Computed values

1. C18H8N4Te2 (space group C2/m, no. 12), at p = 1 GPa: HSE06+D3(BJ) density of states within about 0.4 eV of the Fermi level 0.064 states/eV per atom